Simulation summary

compound  case  theory  remark  result
an isolated pair of neutral V and La atoms  lowest electronic state found, the interaction energy over the bare nuclei's repulsion  scalar-relativistic r2SCAN  not checked against measurements; r2SCAN's free V atom has a configuration that isn't the lowest in CCSD(T); r2SCAN's free La atom has a configuration that isn't the lowest in CCSD(T)  Coulomb screening factor for atoms 1.6 Å apart 0.000588; Coulomb screening factor for atoms 1.8 Å apart 6.24e-05; Coulomb screening factor for atoms 2 Å apart -0.000151; Coulomb screening factor for atoms 2.2 Å apart -0.000229
gaseous WO2(OMe)⁻  singlet, anion of: methoxodioxotungsten  ωB97X-D3(BJ)  -  stockholder (Hirshfeld) charge on W 0.24 e; Hirshfeld charge on each terminal O atom bonded to the central W -0.49 e; methoxy group Hirshfeld charge q(OMe) -0.27 e